cuprite copper(I) oxide, zinc–hydrogen defect pair (Zn(Cu)–H(i)), charge 0, atom: Cu with 2 O at 1.88 to 1.90 Å and 1 H at 1.94 Å, 1.9 Å from the defect | r2SCAN ΔSCF (remark: such values missed their lab check, which had only other elements) | Cu 2p core-level binding energy shift from the defect-free crystal: -0.38 eV | Cu 2p initial-state CLS vs. defect-free bulk: -0.36 eV | final-state contribution to the Cu 2p core-level shift relative to the perfect crystal: -0.02 eV